DFT results

HfNb3C4 [Cmmm] | r²SCAN | N(E) within ~0.2 eV of E_F 0.340 states/eV per atom
Rb3WO3F3 [R3] | r²SCAN+D3(BJ) | total (electronic + ionic) dielectric constant 6.9
Rh2CuSn [Fm-3m], same cell size and shape as Rh2CuGe | HSE (remark: without LO-TO splitting) | highest Γ-point phonon frequency 268 cm⁻¹
GeHfN2O [Cm] | r²SCAN | hole effective mass m_h* harmonically averaged over directions 1.681 m_e
H4FeO2Br2 [C2/m] | GGA-PBEsol (remark: without LO-TO splitting) | highest Γ-point phonon frequency 3355 cm⁻¹
CuAu-ordered GaAlAs2 [P-4m2] | HSE06@PBE | calculated band gap 1.78 eV
NbVIr2O8 [Immm] | TM | calculated band gap 0.00 eV
TlPF6 [R-3m] | HSE | calculated band gap 7.32 eV
Au2Ga2S3Se [C2] | LDA | E_form -0.41 eV atom⁻¹
SrPdH2 [R-3m] | r²SCAN | lowest zone-centre optic mode frequency (negative when imaginary) 92.10 cm⁻¹
PbSi3CGe3 [Pmm2], +3.6% biaxial (100) strain at constant perpendicular cell length | vdW-DF3-opt2 | N(E) within ~0.2 eV of E_F 0.048 states/eV per atom | strain-induced change in total energy 28.23 meV atom⁻¹ | mean in-plane normal stress in the tension-positive convention 5.585 GPa
Cu4Sn [I4/m], +0.8% biaxial strain in the (001) plane | GGA-PBEsol | atomic volume 13.3 Å3/atom
Ca3CdF8 [Pm-3m] | HISS+SOC | atomic volume 13.4 Å3/atom
Ge2N2O [Cmc2_1] | AFQMC | cohesion energy 4.783 eV atom⁻¹
ZrAuBr6 [P-1] | HSE06+D3(BJ) | atomic volume 28.4 Å3/atom
KLiCu2Br4 [I222] | GGA-PBEsol | atomic volume 26.8 Å3/atom
CuSeO3 [P-1], at 2 GPa | rVV10 (remark: not the ground state; without LO-TO splitting) | highest Γ-point phonon frequency 726 cm⁻¹
Ba2IrPdO6 [Fm-3m] | PET-OMat-S (machine-learned potential) (remark: not the ground state) | Hill-averaged shear modulus G_H 21.79 GPa | isotropic Young's modulus in the Voigt–Reuss–Hill (VRH) scheme 61.61 GPa | stiffness matrix element C11 125.1 GPa | stiffness matrix element C12 115.9 GPa | stiffness matrix element C44 52.69 GPa | Poisson's ratio (Voigt–Reuss–Hill average) 0.414
Cd3MnSe4 [R3m] | LDA (remark: not the ground state) | magnetic moment per atom 0.62 μB per atom
TiGeO4 [I-4m2], biaxially strained by -2.4% in the (110) plane | HISS | lowest zone-centre optic mode frequency (negative when imaginary) 197.2 cm⁻¹
CaO [P6_3/mmc] | GGA-PBEsol | calculated band gap 3.10 eV; vs observed: CaO (rock-salt, Fm-3m): band gap 7.09 eV
CoPdPt2N [P4/mmm] | GGA-PBEsol | E_form 0.28 eV atom⁻¹
Cs2KRbAu4Se4 [Imm2] | MACE-MPA-0 (machine-learned potential) (remark: doubtful: it relaxed to a cell whose proportions differ from the given one's by over 8%) | atomic volume 37.9 Å3/atom
BaPt2As [I-42d] | HSE (remark: without LO-TO splitting) | highest Γ-point phonon frequency 316 cm⁻¹